When a freestanding sheet of Ni₅GaSe₂ (space group I4/mmm) (1 layer) is calculated with vdW-DF-cx, the E_vac − E_F is 4.66 eV.

When the (101̄1) Hf₃N₂ surface (space group R3̄c) (9.1 Å film) is calculated with MS-PBEl, the near-Fermi-level density of states (DOS, window half-width ≈ 0.2 eV) is 0.511 states/eV per atom.

We ran HSE06 on a neutral Sb vacancy in InAu₂Sb (space group Pm) (32-atom cell) and found that its near-Fermi-level density of states (DOS, window half-width ≈ 0.4 eV) is 0.345 states/eV per atom.

When the (112̄0) In₃Al₂N₄As surface (space group R3m) (5.3 Å film) is calculated with PBEsol, the E_vac − E_CBM is 4.64 eV.

When paolovite (Pd₂Sn) is calculated with r2SCAN-L, the theoretical band-gap energy is 0.00 eV. Measurements on it find a band gap of 0 eV (C37, a metal, no gap).

When the (110) surface of Hf5Te4 (space group I4/m) (15.0 Å film) is calculated with r2SCAN, the E_vac − E_F is 3.46 eV.

We ran r2SCAN on the (112̄0) CrN₂ surface (space group P6̄m2) (9.4 Å film) (remark: doubtful) and found that its net magnetic moment μ is 0.19 μ_B/atom.

When the (101) CdSe surface (space group P4₂/mnm) (11.2 Å film) is calculated with LDA (remark: doubtful: it includes the strain energy of another functional's geometry), the specific surface energy is 0.40 J m-2.

We ran PBEsol on Sn substituting for Sb in Sr2PtNSb (space group P4/mmm) (1 in 6) and found that its substitution energy E_sub is 0.85 eV.

We ran r2SCAN+SOC on the (100) ZrMoN surface (space group P4/nmm) (4.8 Å film) and found that its near-Fermi-level density of states (DOS, window half-width ≈ 0.2 eV) is 0.933 states/eV per atom.

We ran PBEsol+DMFT on Ru-site Au in YRuP (space group P6̄2m) (1 in 9) and found that its max. long-lived d moment (PM state) is 0.155 μB and its max. instantaneous d moment is 1.486 μB.

When the (100) MoIr₂ surface (space group Pnma) (9.5 Å film) is calculated with r2SCAN+SOC, the E_vac − E_F is 4.90 eV.

We ran r2SCAN+D3(BJ)-ATM on In₄AlP₃Sb₂ (space group I4̄m2) and found that its orientationally averaged effective hole mass (harmonic average) is 0.150 m_0.

When a neutral La-on-Pt antisite (site 1 of 3) in La₂Pt₄GeSi₃ (space group P4̄m2) (30-atom cell) is calculated with mBEEF, the near-Fermi-level density of states (DOS, window half-width ≈ 0.4 eV) is 0.439 states/eV per atom.

We ran r2SCAN on the (100) Hf₂MoZn₂ surface (space group Cmmm) (3.6 Å film) and found that its near-Fermi-level density of states (DOS, window half-width ≈ 0.2 eV) is 0.981 states/eV per atom.

We ran r2SCAN on Ag substituting for Zn (site 3 of 4) in BeZn4S3Te2 (space group R3m) (25% Ag) and found that its lattice parameter along the a axis is 3.848 angstrom, its c lattice constant is 51.47 angstrom, its mean distance between the dopant and its 4 nearest neighbours is 2.698 angstrom and its atomic volume change ΔΩ/Ω_0 is -0.116 %.

When a neutral Au vacancy (10-fold site) in MgAu5As (space group P4/mmm) (28-atom cell) is calculated with LDA, the near-Fermi-level density of states (DOS, window half-width ≈ 0.4 eV) is 0.376 states/eV per atom.

We ran B3PW91 on Se-site P (site 3 of 3) in Hf₃Sn₂S₇Se₃ (space group P3m1) (1 in 9) and found that its theoretical energy separation between the highest filled and lowest empty states is 0.000 eV.

When Mg-site Ag in MgSc₂Ni (space group P4/mmm) (1 in 8) is calculated with PBEsol, the near-Fermi-level density of states (DOS, window half-width ≈ 0.4 eV) is 0.819 states/eV per atom.

When Al-site Ru in Ti₂AlC MAX phase (1 in 8) is calculated with BEEF-vdW (remark: doubtful: it includes the strain energy of another functional's geometry), the substitution energy E_sub is 1.31 eV.

We ran r2SCAN on Ga-site Zn (site 2 of 3) in Ga₇AlAs₈ (space group Fmm2) (1 in 14) and found that its lattice parameter along the a axis is 8.009 angstrom, its cell length b is 15.96 angstrom, its c lattice constant is 11.37 angstrom, its mean distance between the dopant and its 4 nearest neighbours is 2.436 angstrom and its atomic volume change ΔΩ/Ω_0 is -0.255 %.

When In substituting for Si in SrNiSi2 (space group R-3m) (1 in 16) is calculated with vdW-DF2, the substitution energy E_sub is 0.74 eV.

When the (110) MgSc₂Zn surface (space group Fm3̄m) (4.8 Å film) is calculated with PBEsol, the specific surface energy is 1.17 J m-2.

We ran rev-vdW-DF2 on the (001) TaW₃Si₈ surface (space group C2/m) (11.9 Å film) and found that its theoretical band-gap energy is 0.00 eV.